Computed values

compound & space group & system & functional & remark & surface energy [J/m2] \\
\hline
Ba2Bi2S5 & C2/m & (100) surface, 11.8 Å film & HISS+SOC & doubtful: it includes the strain energy of another functional's geometry & 0.20 \\